Simulation summary

(101) tetragonal HfCuGeSi surface (#129), slab thickness = 10.3 Å
functional: DFT-PBEsol
density of states within about 0.2 eV of the Fermi energy: 0.506 states/eV per atom

Ta4RhCo (P4/mcc), (101) surface, 7.8 Å film
functional: optPBE-vdW
density of states within about 0.2 eV of the Fermi energy: 1.077 states/eV per atom

Sn2SbSe4 (Fdd2), (100) surface, 10.4 Å film
functional: hybrid DFT (HSE06)
density of states within about 0.2 eV of the Fermi energy: 0.183 states/eV per atom

(110) tetragonal Y3Au2Zn surface (#123), slab thickness = 5.0 Å
functional: r²SCAN+SOC
density of states within about 0.2 eV of the Fermi energy: 0.949 states/eV per atom

Cr5Rh (P4/mmm)
functional: DFT-PBEsol
remark: doubtful
density of states within about 0.2 eV of the Fermi energy: 0.962 states/eV per atom
spin polarization P close to the Fermi level: 12.99 %
maximum local spin moment: 1.038 μ_B

manganese disilicide (MnSi2), (001) slab, t ≈ 15 Å, outermost Si atoms replaced with Au
functional: DFT-PBEsol
density of states within about 0.2 eV of the Fermi energy: 0.549 states/eV per atom
spin polarization P close to the Fermi level: 5.15 %
maximum local spin moment: 1.830 μ_B

Mg3RuRh2Sn3 (P-62m)
functional: DFT (r2SCAN)
remark: doubtful
density of states within about 0.2 eV of the Fermi energy: 0.391 states/eV per atom

(10-10) hexagonal La3Rh2CuIn3 surface (#189), slab thickness = 19.5 Å
functional: vdW-DF2
density of states within about 0.2 eV of the Fermi energy: 0.680 states/eV per atom

(101) tetragonal Rh4Pt5Zn surface (#123), slab thickness = 8.1 Å
functional: DFT-PBEsol
density of states within about 0.2 eV of the Fermi energy: 1.565 states/eV per atom

(11-20) rhombohedral Au3Sb2 surface (#166), slab thickness = 5.9 Å
functional: vdW-DF3-opt1
density of states within about 0.2 eV of the Fermi energy: 0.500 states/eV per atom

FeRh2Ge, (100) slab, about 8 Å thick, orientation given in the ordered crystal's axes, with manganese in place of the outermost iron
functional: DFT-PBEsol
density of states within about 0.2 eV of the Fermi energy: 0.730 states/eV per atom
spin polarization P close to the Fermi level: -11.79 %
maximum local spin moment: 4.013 μ_B

(110) cubic Pd2AgSn surface (#225), slab thickness = 9.0 Å
functional: HSE12
density of states within about 0.2 eV of the Fermi energy: 0.303 states/eV per atom

(10-10) hexagonal ZrPd2Sb surface (#194), slab thickness = 3.8 Å
functional: DFT (r2SCAN)
density of states within about 0.2 eV of the Fermi energy: 0.699 states/eV per atom

TaIr (P4/mmm), (110) surface, 10.1 Å film
functional: mBEEF
density of states within about 0.2 eV of the Fermi energy: 1.041 states/eV per atom

tetragonal Ta2MoMn (#123)
functional: HSEsol
density of states within about 0.2 eV of the Fermi energy: 0.619 states/eV per atom
mean carrier speed at the Fermi energy: 5.035 10⁵ m/s

(10-10) hexagonal Sc6RuP2 surface (#189), slab thickness = 18.5 Å
functional: MGGAC
density of states within about 0.2 eV of the Fermi energy: 0.910 states/eV per atom

(010) monoclinic Y3Sc7 surface (#12), slab thickness = 7.0 Å
functional: DFT (r2SCAN)
density of states within about 0.2 eV of the Fermi energy: 2.186 states/eV per atom

Pd7AlGe2 (I4/mmm)
functional: r²SCAN+D3(BJ)-ATM
density of states within about 0.2 eV of the Fermi energy: 0.281 states/eV per atom

IrPt2 (P-3m1)
functional: DFT-PBEsol
density of states within about 0.2 eV of the Fermi energy: 1.490 states/eV per atom
mean carrier speed at the Fermi energy: 4.002 10⁵ m/s

(001) tetragonal PdTeI surface (#131), slab thickness = 5.6 Å
functional: DFT-PBEsol
density of states within about 0.2 eV of the Fermi energy: 0.648 states/eV per atom

In2Ga2N3As (R3m)
functional: mBEEF
density of states within about 0.2 eV of the Fermi energy: 0.064 states/eV per atom

(100) orthorhombic Co3Al2B2 surface (#65), slab thickness = 7.3 Å
functional: BEEF-vdW
density of states within about 0.2 eV of the Fermi energy: 0.696 states/eV per atom
spin polarization P close to the Fermi level: -18.59 %
maximum local spin moment: 1.208 μ_B

(10-10) hexagonal Hf3Ir2CuAl3 surface (#189), slab thickness = 18.6 Å
functional: DFT (r2SCAN)
density of states within about 0.2 eV of the Fermi energy: 0.476 states/eV per atom

Ca4La2As3O2 (I4/mmm), (101) surface, 13.3 Å film
functional: hybrid DFT (HSE06)
density of states within about 0.2 eV of the Fermi energy: 0.264 states/eV per atom

Y2Zr2N3 (C2/m), (001) surface, 11.1 Å film
functional: GAM
density of states within about 0.2 eV of the Fermi energy: 0.645 states/eV per atom

(100) tetragonal Sc5CN4 surface (#87), slab thickness = 10.7 Å
functional: DFT-PBEsol
density of states within about 0.2 eV of the Fermi energy: 0.318 states/eV per atom

(101) tetragonal W6Mo surface (#139), slab thickness = 9.4 Å
functional: WC
density of states within about 0.2 eV of the Fermi energy: 0.763 states/eV per atom

(11-20) hexagonal NbCu2 surface (#191), slab thickness = 4.2 Å
functional: mBEEF
density of states within about 0.2 eV of the Fermi energy: 1.153 states/eV per atom

(110) monoclinic Au3Sn2Bi2 surface (#12), slab thickness = 12.1 Å
functional: r²SCAN+SOC
density of states within about 0.2 eV of the Fermi energy: 0.411 states/eV per atom

orthorhombic TaNb2Mo3 (#38)
functional: HSE12s
density of states within about 0.2 eV of the Fermi energy: 0.617 states/eV per atom

tetragonal Ti3AuAl2 (#123)
functional: vdW-DF3-opt1
density of states within about 0.2 eV of the Fermi energy: 0.940 states/eV per atom

monoclinic Ti3Mo5 (#12)
functional: r²SCAN+D3(BJ)-ATM
density of states within about 0.2 eV of the Fermi energy: 1.004 states/eV per atom